First-principles data

Crystal; Symmetry; System; Method; Remark; Defect formation enthalpy ΔHf [eV]
CaMg2Zn9; C2/m; neutral Zn vacancy (site 2 of 3), 36-atom cell, from the pure elements; DFT (PBEsol); -; 0.56
orthorhombic HfZnMgO₄; #74; neutral Zn antisite on the Mg site, 28-atom supercell, elemental reference states; HSE06 hybrid DFT; doubtful: it includes the strain energy of another functional's geometry; 2.80
monoclinic CoGeO₃; -; neutral vacant O site (site 2 of 3), 40-atom supercell, elemental reference states; HSE06 hybrid DFT; -; 3.62
trigonal Mg₂CaAsSb; #156; neutral Mg self-interstitial, 45-atom supercell, elemental reference states; SevenNet-0 (machine-learned potential); -; 0.69
Pt2S2SeTe; Cm; neutral Se-on-Te antisite (site 2 of 2), 36-atom cell, from the pure elements; N12; doubtful: it includes the strain energy of another functional's geometry; -0.08
orthorhombic ordered Mg₀.₅Zn₀.₅O; #25; neutral vacant Zn site (site 1 of 3), 32-atom supercell, elemental reference states; r2SCAN meta-GGA; -; 6.34
tetragonal Cr₄ZnCuS₈; #119; neutral S antisite on the Cr site, 28-atom supercell, elemental reference states; PET-OMat-S (machine-learned potential); -; 3.27
rhombohedral AlCu₃Pt; #160; neutral vacant Cu site (next to 3 Al, 6 Cu and 3 Pt), 35-atom supercell, elemental reference states; DFT (PBEsol); -; 1.07
monoclinic Ag₅Pd₆Mg; #12; neutral vacant Ag site (site 1 of 3), 36-atom supercell, elemental reference states; r2SCAN meta-GGA; -; 1.45
triclinic Zn₄CdMgTe₆; #1; neutral H interstitial defect, 36-atom supercell, elemental reference states; r²SCAN+D3(BJ)-ATM; doubtful: it includes the strain energy of another functional's geometry; 2.14
orthorhombic ordered Ge₀.₀₆₂₅Si₀.₉₃₇₅; #38; neutral He interstitial defect, Si-rich environment, 32 atoms per supercell; DFT-LDA; doubtful: it includes the strain energy of another functional's geometry; 0.78
Ba3CuIn; C2/m; neutral Ba vacancy (4-fold site), 30-atom cell, from the pure elements; r²SCAN+D3(BJ)-ATM; doubtful: a reported test of magnetic order or of stability may not show what is said of it; 1.21